1. tetragonal K$_2$SCl$_4$IBr in #79: r²SCAN electron band mass 0.59 mₑ
2. TlAgNa₂Br₆ in R3: HISS electron band mass 0.44 mₑ
3. triclinic NaLi$_5$Cl$_3$Br$_3$ in #1: PBEsol electron band mass 0.45 mₑ
4. trigonal KPbTlBr$_6$ in #149: HSE06 electron band mass 0.96 mₑ
5. tetragonal AgSc$_4$AlSe$_8$ in #111: r2SCAN+SOC electron band mass 3.17 mₑ
6. monoclinic Na$_2$Li$_2$SnO$_4$ in #12: r²SCAN electron band mass 0.40 mₑ
7. orthorhombic ordered RbIn$_2$I$_{0.5}$Cl$_{0.5}$Br$_2$ in #65: r²SCAN electron band mass 0.38 mₑ
8. rhombohedral Be$_2$Zn$_3$S$_3$Se$_2$ in #160: PBEsol electron band mass 0.20 mₑ